The (100) surface of MgMnP (P4/nmm) (5.6 Å film) was studied in DFT (LDA), where its mean density of states in a window of roughly ±0.2 eV centred on EF equals 0.821 states/eV per atom, its DOS spin polarization near EF equals -1.40 % and its maximum atom-resolved spin moment equals 2.967 Bohr magnetons.

ordered Hf1.5Ti0.5Pd (P4mm, No. 99) was studied in SG4, where its mean density of states in a window of roughly ±0.2 eV centred on EF equals 0.650 states/eV per atom.